Calculated properties

LaAuGe (P-6m2), (11-20) surface, 4.4 Å film by GGA-PBEsol => surface energy per unit area 1.26 J m-2
Ti3CuAg2S8 (R-3m) by PET-MAD-S 1.6 (machine-learned potential) => cell volume per atom 19.4 A^3/atom